HSE06 on r2SCAN+rVV10 geometries gives 2H-MoS2 (P63/mmc) with Cl on 6.25% of the S sites (2.3×10²¹ cm⁻³) (bulk layered crystal, periodic array of neutral dopants, at the undoped r2SCAN+rVV10 lattice, site symmetry 3m, no spin-orbit coupling) (remark: not checked against measurements; another form is close in energy, and other methods may prefer it) an energy of the conduction valley at K relative to the band edge (undoped host) of 0.002 eV.